Calculated properties

vdW-DF-cx gives Pd4Pt4Fe(110) surface [#139] (11.6 Å slab) (remark: doubtful: it includes the strain energy of another functional's geometry) a surface formation energy of 2.2 J m-2.